Computed values

CaFe4P2 [P4_2/mnm, no. 136] was studied in DFT-PBE, where its volume equals 13 Å³/atom. Within HSEsol, Sn2ZrTiO6 [P4/mmm, no. 123] (same cell size and shape as Pb2ZrTiO6) is found to have a theoretical E_gap of 2.2 eV. CrMoN2 [P-3m1, no. 164] was studied in TPSS (remark: doubtful), where its density of electronic states g(E) within roughly 0.2 eV on either side of the Fermi level equals 0.671 states/eV per atom and its mean Fermi velocity ⟨v_F⟩ equals 4.396 10⁵ m/s. PbSnSeTe [P4/mmm, no. 123] (+1.5% equibiaxial strain in (001)) was studied in DFT-PBE, where its volume equals 33 Å³/atom. Sn2Si7C [P1, no. 1] was studied in DFT (r2SCAN), where its lattice parameter along the a axis equals 3.822 Å, its lattice constant b equals 5.447 Å, its c-axis lattice parameter equals 10.21 Å, its theoretical density equals 3.680 g/cm3, its average nearest-neighbour interatomic distance equals 2.236 Å and its min. Si–1NN distance equals 1.919 Å. Within revPBE, a two-dimensional crystal of CrNbSe4 (ε_biax = +2.4% in plane) is found to have a density of electronic states g(E) within roughly 0.2 eV on either side of the Fermi level of 0.175 states/eV per atom, a DOS spin polarization near E_F of 58.97 %, a largest local spin magnetic moment μ_spin of 2.950 Bohr magnetons, an E_strained − E_unstrained of 6.659 meV per atom and a mean normal membrane stress (tension positive) of 1.267 N/m. BaSrZr2O6 [Amm2, no. 38] was studied in DFT-PBEsol, where its volume equals 14 Å³/atom. ordered Zr0.5Ti0.5Si [Pmc2_1, no. 26] (+2.4% equibiaxial strain in (001)) was studied in DFT-PBEsol, where its volume equals 16 Å³/atom. Within DFT-PBEsol, a two-dimensional crystal of ordered Mg0.5Cd0.5Cl2 (same cell size and shape as MgZnCl4) is found to have a theoretical smallest valence-to-conduction band gap at the same k-point of 4.176 eV. LuAgSe2 [P2_12_12_1, no. 19] (uniaxial [100] strain of -1.2%) was studied in DFT-PBEsol, where its E_strained − E_unstrained equals 0.556 meV per atom and its tension-positive uniaxial stress equals -0.626 GPa. AlAgSTe [Pmm2] was studied in DFT (r2SCAN), where its volume equals 25 Å³/atom. Within DFT (r2SCAN), cesium manganese triiodide (CsMnI3) [P6_3/mmc, no. 194] (under biaxial strain of +3% in the (0001) plane, other dimensions fixed) is found to have an average nearest-neighbour interatomic distance of 3.191 Å, a min. Mn–1NN distance of 2.922 Å and a distance from manganese to the furthest atom in its first coordination sphere of 2.922 Å. Pb3HfZr2O9 [Cmmm, no. 65] was studied in PBE0, where its theoretical E_gap equals 4.2 eV. Within DFT-PBEsol, B3PAsSb [P3m1, no. 156] is found to have a volume of 14 Å³/atom. ZrTa3Si4 [Pmmm, no. 47] (same cell size and shape as NbTa3Si4) was studied in DFT (r2SCAN), where its average nearest-neighbour interatomic distance equals 2.582 Å and its average of the 12 shortest interatomic distances from the Zr site equals 2.841 Å. Within DFT-PBEsol, FeAu2Ni [P4/mmm, no. 123] (remark: not the ground state) is found to have a volume of 14 Å³/atom.